{"formula": "H transfer from adsorbed SiHCl₃ to the Mo/Si-terminated tetragonal MoSi₂(110) surface to give SiCl₃* and H*", "xc": "RPBE//rev-vdW-DF2", "remark": "not checked against measurements", "ΔE_rxn (species adsorbed separately) [eV]": 0.16}
{"formula": "the reaction cyclo[CH2CH2CHCHCH]* → CpH* + H* on Ru(10-15)", "xc": "RPBE//rev-vdW-DF2", "remark": "not checked against measurements", "ΔE_rxn (species adsorbed separately) [eV]": -0.36}
{"formula": "Mo(110) clean surface", "case": "reaction F* + BF2* → BF3 (ligand's removal by a reducing agent's fragment; following BF3 → BF2* + F*; the grafted B is bonded to two Mo of the surface), 1.12 nm² cell", "xc": "r²SCAN+rVV10", "remark": "not checked against measurements", "reaction energy ΔEr to the isolated products [eV]": 0.85, "energy of reaction to the adsorbed products (desorption not included) [eV]": -0.04, "E_des (product) [eV]": 0.89}
{"formula": "*CH₃C(O)CHC(O)CH₂O → *CH₃C(O)CHC(O)CHO + *H over Cu(111)", "xc": "rev-vdW-DF2", "remark": "not checked against measurements", "ΔE_rxn (species adsorbed separately) [eV]": 0.37}
{"formula": "otherwise clean Si(001)-(2×1) with a Ge top layer", "case": "reaction SiH2Cl* → SiH2* + Cl* (decomposition of an adsorbed fragment; the group's Cl moves to a surface Ge atom that is three or more bonds from its site, and its Si atom bonds to a surface Ge atom that is two bonds from its site) at the two atoms of one dimer (Ge-SiH2Cl and Ge-Cl), 2.36 nm² cell", "xc": "rev-vdW-DF2//r²SCAN+rVV10", "remark": "not checked against measurements; a state with two lone dangling bonds may have a lower, spin-polarized form", "E_rxn [eV]": 0.62}
{"formula": "reaction Si3H8* + I* → SiH3SiH2SiH2* + HI* on Si-terminated ZrSi2(021) (axes c < a < b)", "xc": "rev-vdW-DF2", "remark": "not checked against measurements; a pose with a barely broken bond is lower", "ΔE_rxn (species adsorbed separately) [eV]": 0.55}
{"formula": "Si(100)-(2×1) surface with every surface dimer terminated by one H per atom", "case": "etch step (*O)(*Si)(*SiH)SiH + H2O2(g) → (*O)(*Si)SiH(OH) + *SiH(OH) (H2O2 breaking the Si-Si dimer bond; O inserted in one of its back bonds), 1.18 nm² cell", "xc": "HSE06-D3(BJ)//r²SCAN+rVV10", "remark": "not checked against measurements", "reaction energy relative to the separated reactants [eV]": -5.59}
{"formula": "amorphous SiO2 with 4.1 OH per nm²", "case": "reaction pyrrole → NC4H4* + H* (by N-H scission, opening one of the surface's Si-O bonds), 1.45 nm² cell", "xc": "r²SCAN+rVV10", "remark": "not checked against measurements; one patch of a glass that a learned potential made; the slab has a lower form", "energy change of reaction from isolated reactants to adsorbed products [eV]": -0.05}
{"formula": "elementary step cyclo[CH(SiI₂)CHCHCHCH]* → cyclo[CH(SiI)CHCHCHCH]* + I* on the Ni/Si-terminated NiSi(111) surface", "xc": "rev-vdW-DF2", "remark": "not checked against measurements", "ΔE_rxn (species adsorbed separately) [eV]": -0.33}
{"formula": "*AlHF → *AlF + *H over W(110)", "xc": "rev-vdW-DF2", "remark": "this method puts whole depositions too far uphill", "ΔE_rxn (species adsorbed separately) [eV]": -0.16}
{"formula": "the reaction CCF* → CF* + C* on Ir(111)", "xc": "RPBE//rev-vdW-DF2", "remark": "not checked against measurements", "ΔE_rxn (species adsorbed separately) [eV]": -0.94}
{"formula": "CH₃CH(CH₃)NC(CH₃)NC(CH₂)CH₃* → CH₃CH(CH₃)NC(CH₃)NC(CH)CH₃* + H* on Al/Ni-terminated NiAl(110)", "xc": "RPBE//rev-vdW-DF2", "remark": "not checked against measurements", "ΔE_rxn (species adsorbed separately) [eV]": -0.01}
{"formula": "the reaction CH3CHC(O)CHCHCHC* + O* → CH2CHC(O)CHCHCHC* + OH* on Rh(111)", "xc": "rev-vdW-DF2", "remark": "not checked against measurements", "ΔE_rxn (species adsorbed separately) [eV]": 0.12}
{"formula": "amorphous Si3N4 with 4.3 F and 4.3 NH per nm²", "case": "reaction F* + BuSH → SBu* + HF (BuSH = butanethiol), 1.16 nm² cell", "xc": "optB88-vdW//r²SCAN+rVV10", "remark": "not checked against measurements; its edge-sharing tetrahedra may be unusually reactive; one patch of a glass that a learned potential made; the slab has a lower form", "energy change of reaction from isolated reactants to adsorbed products [eV]": 0.18, "ΔE, separated reactants → separated products [eV]": 0.63, "byproduct desorption energy, E_des [eV]": 0.45}
{"formula": "elementary step RuF₅* + AlH₃* → AlH₃F* + RuF₄* on Al-terminated RuAl(100)", "xc": "RPBE//rev-vdW-DF2", "remark": "this method puts whole depositions too far uphill", "ΔE_rxn (species adsorbed separately) [eV]": -2.24}
{"formula": "amorphous MoO₃ with an OH density of 4.1 nm⁻², as a model of native Mo oxide", "case": "reaction [C2H5O]* + MoCl5 → Cl* + [C2H5O]MoCl4 at a full inhibitor layer of ethanol (bound by EtOH + OH* → C2H5O* + H2O; 3.4 per nm²), 1.46 nm² cell", "xc": "rev-vdW-DF2//r²SCAN+rVV10", "remark": "not checked against measurements; in the adsorbed product the ligand only bridges to the surface; one patch of a glass that a learned potential made", "energy change of reaction from isolated reactants to adsorbed products [eV]": -0.87}